Computed values

Lu-doped wurtzite Al₀.₆₇Sc₀.₃₃N with Lu on 2.08% of cation sites, stress-free, one quasi-random Al31Sc16LuN48 cell, uniform polarization reversal through the layered hexagonal structure
functional: DFT-LDA
remark: not checked against measurements
switching barrier Eb: 46.3 meV per formula unit
relative energy of the reversed state (initial state = 0, dopants not redistributed): 3.2 meV per formula unit
Ps = ΔP/2 along the c axis: 106.6 μC/cm²

pristine TiN(100), acetic acid adsorbed, 1.16 nm² cell
functional: transition-state theory on rev-vdW-DF2//r²SCAN+rVV10
remark: not checked against measurements; its electronic state is in doubt
Arrhenius activation energy Ea,des for desorption of the intact molecule, T = 250 °C: 1.00 eV
lg(k_des/s⁻¹), molecular desorption, T = 150 °C: 5.2
lg(k_des/s⁻¹), molecular desorption, T = 250 °C: 7.5
lg(k_des/s⁻¹), molecular desorption, T = 350 °C: 9.1
lg(k_des/s⁻¹), molecular desorption, T = 450 °C: 10.1

Ni at the Σ3(112)[1-10] symmetric tilt GB in fcc Cu, substituting for Cu, 6.39 solute atoms per nm²
functional: r²SCAN + Landauer transport
remark: this method missed its lab check on pure metals' clean boundaries; the solute hardly binds there; the solute's site lies off the boundary plane; may not be converged
segregation-induced change in GB specific resistance: 0.084 fΩ m²
specific resistance: 0.189 fΩ m²
mean reflection coefficient for electrons: 17.6 %
specific Landauer conductance (per unit area): 0.9291 ×10¹⁵ S/m²

O⁻ + BBr⁺ ion-pair channel of gas-phase BOBr under electron impact
functional: r²SCAN-D4//ωB97X-D3(BJ)
remark: not checked against measurements
minimum energy thermochemically required for the reaction at 0 K: 16.29 eV

single Mo adatom on Mo(110) with a 3:1 Mo:Mg mixed surface layer
functional: RPBE
remark: not checked against measurements; the added element's arrangement is assumed
activation energy for adatom hopping along the easiest direction: 1.745 eV
exchange diffusion barrier with a surface atom: 1.777 eV

polar orthorhombic (Pca21) ZrO2 with Sb on 6.25% of the cation sites and compensating vacancies on 1.56% of the O sites, stress-free, one quasi-random Zr30Sb2O63 cell, lowest unconstrained path found for polarization reversal in 32 formula units
functional: HSE06 on r²SCAN+rVV10 geometries
calculated band gap Eg (at the transition state): 3.6 eV

HNMe2 adsorbed on bare InP(110), coverage 0.68 per nm², intact
functional: r²SCAN+rVV10
remark: this method missed its lab check
adsorption energy (negative if bound): -1.46 eV

atomic H adsorbed on Al/Sc-terminated Al3Sc(111) precovered with 6.9 H per nm², 2.03 nm² cell
functional: r²SCAN+rVV10//rev-vdW-DF2
remark: the same calculation in rev-vdW-DF2 missed its lab check on clean surfaces; the search may have missed a lower arrangement of the layer
formation energy w.r.t. H₂ gas: -0.25 eV

GaP, B(Ga) center, neutral, 1e20 defects/cm³
functional: PBEsol (partly with r²SCAN force constants) + T-matrix and Boltzmann transport
remark: the same calculation in r2SCAN missed its lab check
lattice thermal conductivity at 300 K with defect scattering from the mass difference only: 64.9 W/m·K
lattice thermal conductivity κL at 300 K including only the force-constant perturbation of the defect: 66.2 W/m·K

β-Si3N4(0001) with 6.0 NH2 and 6.0 NH per nm², etch step (*N)2SiF2 + NH3(g) → (*N)SiF2(NH2) + *NH (NH3 breaking the Si-N back bond; once the site has reacted with 1 HF; the site also has a dative bond to *NH2), 1.50 nm² cell
functional: transition-state theory on RPBE//r²SCAN+rVV10
remark: r2SCAN+rVV10 missed its lab check on barriers
log10 r (r in s⁻¹ per free site) from the gas phase at 1 Torr, 25 °C: -27.3
log10 r (r in s⁻¹ per free site) from the gas phase at 1 Torr, 250 °C: -14.9
log10 r (r in s⁻¹ per free site) from the gas phase at 1 Torr, 600 °C: -8.2

4H-SiC [P63mc], interstitial Fe, in the growth that favours it most, with chemical potentials relative to the elements of -0.1 eV for Fe
functional: r²SCAN with HSE06 band edges
remark: a lower state may be missing; an unsure finite-size correction; not checked against measurements
charge-state +3 formation energy (EF at the VB maximum): 3.33 eV

short-circuited WN(0001)/AlN(0001)/WN(0001) capacitor with a wurtzite film and W-terminated electrodes, 8 cation planes thick, NiAs-type WN strained to fit the film, abrupt single-domain model, at the interface that the polarization points away from
functional: r²SCAN+rVV10
remark: not checked against measurements
distance between the film's outermost cation plane and the first electrode plane: 2.65 Å
buckling of the interfacial electrode plane: 0.13 Å
electrode Bader charge (half nearest the interface): 3.98 e/nm²
average Bader charge of the film's outermost N atoms: -2.15 e
maximum protrusion of film nitrogen beyond the film's outermost cations: 0.82 Å

Si₂Cl₆ adsorbate on NiSi₂(111), Si-terminated
functional: rev-vdW-DF2
ΔZPVE on adsorption: 0.02 eV
net adsorbate charge (Bader partitioning of the electron density): -0.07 e
work function change upon adsorption at one adsorbate per 1.15 nm²: -0.11 eV
highest harmonic wavenumber of the adsorbate: 585 cm-1

monoclinic InGaZnO₄ [P2/m], Ag(Ga) center, Ga and Zn ordered in rows, charge +1, spin 1/2, about Cs symmetry
functional: HSE
total silver spin population: 0.13 electrons
total gallium spin population: -0.01 electrons
total indium spin population: 0.00 electrons
total oxygen spin population: 0.85 electrons
total zinc spin population: 0.03 electrons

gas-phase ligand exchange Cu(Me-amd) + AlCl3 → CuCl + Al(Me-amd)Cl2, Me-amd: N,N'-dimethylacetamidinate
functional: r²SCAN-D4//ωB97X-D3(BJ)
remark: not checked against measurements
ΔH_rxn at 298 K: -136.7 kJ/mol

ZnO, Ga(Zn)–Sn(Zn) pair, charge +1, atom: Sn with 4 O at 2.12 to 2.47 Å, part of the defect
functional: r²SCAN
ground-state Bader charge of Sn: 1.53 e

amorphous 1:1:4 indium-gallium-zinc oxide, O atom (bonded to 4 Zn; 3.07 Å from the defect) at an O vacancy holding one H (charge -1; as H on metal; the missing O was bonded to 1 In, 1 Ga and 2 Zn; nearest metals Zn at 1.6 Å, In at 1.6 Å, Zn at 2.1 Å, Zn at 2.4 Å and Ga at 2.9 Å)
functional: LAK on r²SCAN geometries
remark: such values missed their lab check; a learned potential made the glass; it may ionize in a larger cell; metals trap two of the electrons, and in HSE06 such forms are almost never as stable as charge +1
¹⁷O quadrupole coupling constant (C_Q): -2.41 MHz

gas-phase reaction AlMe2Cl + NH3 → AlMeCl(NH2) + CH4
functional: transition-state theory on PBE0-D3(BJ)
remark: not checked against measurements; the barrier from the reactants' complex may be much higher
log10 k_eff (s⁻¹) per molecule at 100 Pa co-reactant pressure and 200 °C: 1.6
log10 k_eff (s⁻¹) per molecule at 100 Pa co-reactant pressure and 300 °C: 1.8
log10 k_eff (s⁻¹) per molecule at 100 Pa co-reactant pressure and 400 °C: 1.9

hexagonal Co [P6₃/mmc], unsupported (10-10) film with a thickness of 0.43 nm, made, 4 atomic layers, both faces Co-terminated and cut 0.71 Å above the next layer, 300 K, current along [1-210]
functional: RPBE on rescaled PBEsol geometries
remark: not checked against measurements
ballistic conductance per unit width: 8.08 G₀/nm
ballistic electrical conductance divided by cross-section area: 1.44 ×10¹⁵ S/m²
(G_bal/A)/(G_bal/A)_bulk: 1.35
σ/σ_bulk (same constant τ): 1.36
majority-spin fraction of the ballistic conductance: 40 %

complex between the products Rh(CH₂CHCH₂)₂(OOH) and CH₃CHCH₂ of the gas-phase Rh(CH₂CHCH₂)₃ + H₂O₂ protolysis, singlet
functional: r²SCAN-D4//ωB97X-D3(BJ)
remark: not checked against measurements
enthalpy change from the free reactants at 298 K: -23.9 kJ/mol

regular Si-Si bond near the SiO₂/strained-Si₀.₅Ge₀.₅(001) interface (lattice-matched in plane to Si), 1.6 Å into the Si0.5Ge0.5 from interface 1, at a site bonded to 1 Ge + 1 O + 2 Si
functional: r²SCAN
remark: one site in one model; one charge is only metastable; the same calculation in HSE06 missed its lab check
+1/0 CTL relative to the Si₀.₅Ge₀.₅ VBM: -1.56 eV

diffusion of the interstitial O along the Σ3 (111)[1-10] symmetric tilt grain boundary in CsCl-type NiAl
functional: r²SCAN
remark: not checked against measurements
point-defect segregation energy from bulk NiAl (negative if exothermic): -1.41 eV

gas-phase ion-pair formation e⁻ + SiCl3(NHtBu) → SiCl3⁻ + NHtBu⁺ (rearranged) + e⁻
functional: B2GP-PLYP-D3(BJ)//ωB97X-D3(BJ)
remark: not checked against measurements
minimum energy thermochemically required for the reaction at 0 K: 6.55 eV

interstitial hydrogen in amorphous indium gallium zinc oxide (In:Ga:Zn = 5:1:6), charge -1, with H bonded to Zn at 1.60 Å, Zn at 1.72 Å, and 2.66 Å from the nearest O
functional: r²SCAN
remark: a learned potential made the glass; this method's wavenumbers just missed their lab check
highest harmonic vibrational frequency of H: 1697 cm-1
net Bader charge of H: -0.42 e